Calculations on the 108 O atoms in amorphous ternary oxide containing indium and gallium in a mole ratio of 3 to 1 (defect-free, melt-quenched sample 5) with DFT (r2SCAN) (remark: not checked against measurements; a learned potential made the glass) yield a standard deviation over atoms of the initial-state O 1s shift of 0.36 eV, a lowest initial-state O 1s binding-energy shift (relative to their mean) of -0.96 eV and a highest initial-state O 1s binding-energy shift (relative to their mean) of 0.95 eV.

Calculations on the 84 O atoms in amorphous ternary oxide containing indium and zinc in a mole ratio of 1 to 2 (defect-free, melt-quenched sample 5) with DFT (r2SCAN) (remark: not checked against measurements; a learned potential made the glass) yield a standard deviation over atoms of the initial-state O 1s shift of 0.32 eV, a lowest initial-state O 1s binding-energy shift (relative to their mean) of -1.06 eV and a highest initial-state O 1s binding-energy shift (relative to their mean) of 0.74 eV.